| formula | symmetry | case | method | result |
|---|---|---|---|---|
| Tl3GaAlSb5 | Imm2 | -0.8% biaxial strain in the (010) plane | OFR2 | density of states within about 0.2 eV of the Fermi level 0.054 states/eV per atom |
| BaRh3Sn2 | P6/mmm | -1% biaxial strain in the (11-20) plane | r²SCAN | density of states within about 0.2 eV of the Fermi level 0.316 states/eV per atom; mean in-plane stress, positive in tension -2.464 GPa |